[r2SCAN+U] Li4Ni5Co3O16 [Cm]: elastic shear modulus = 74 GPa, modulus of elasticity in tension = 192 GPa
[r2SCAN+rVV10] rhombohedral Rb4CdCl6 [R-3c, #167]: elastic shear modulus = 11 GPa, modulus of elasticity in tension = 28 GPa
[r2SCAN+rVV10] orthorhombic magnesium selenite [Pnma, #62]: elastic shear modulus = 65 GPa, modulus of elasticity in tension = 160 GPa
[DFT-r2SCAN] hexagonal ScCuSn [P63mc, #186]: elastic shear modulus = 62 GPa, modulus of elasticity in tension = 152 GPa
[DFT-r2SCAN] cubic Zr3Ti [Pm-3m, #221]: elastic shear modulus = 33 GPa, modulus of elasticity in tension = 89 GPa
[DFT-r2SCAN] rhombohedral aluminum monosulfide [R3m, #160]: elastic shear modulus = 16 GPa, modulus of elasticity in tension = 40 GPa
[DFT-r2SCAN] orthorhombic CuScS2 [Pnma, #62]: elastic shear modulus = 44 GPa, modulus of elasticity in tension = 111 GPa
[DFT-r2SCAN] orthorhombic TaNiB [Cmcm, #63]: elastic shear modulus = 165 GPa, modulus of elasticity in tension = 411 GPa
[r2SCAN+rVV10] monoclinic HgC3NH10I3 [P21/c, #14]: elastic shear modulus = 3 GPa, modulus of elasticity in tension = 9 GPa
[DFT-r2SCAN] rhombohedral Pt2Au3 [R-3m, #166]: elastic shear modulus = 41 GPa, modulus of elasticity in tension = 114 GPa
[DFT-r2SCAN] orthorhombic Dy4Ni3Ga [Pmm2, #25]: elastic shear modulus = 26 GPa, modulus of elasticity in tension = 70 GPa
[DFT-r2SCAN] orthorhombic IrPTe [Pbca, #61]: elastic shear modulus = 101 GPa, modulus of elasticity in tension = 250 GPa
[r2SCAN+rVV10] ullmannite-type IrSbSe: elastic shear modulus = 92 GPa, modulus of elasticity in tension = 229 GPa
[r2SCAN+rVV10] NbAl31Bi16Sb16 [C2]: elastic shear modulus = 28 GPa, modulus of elasticity in tension = 71 GPa
[DFT-r2SCAN] monoclinic In4SnO8 [C2/m, #12]: elastic shear modulus = 40 GPa, modulus of elasticity in tension = 103 GPa
[DFT-r2SCAN] BiMoO4 [Cmcm]: elastic shear modulus = 66 GPa, modulus of elasticity in tension = 171 GPa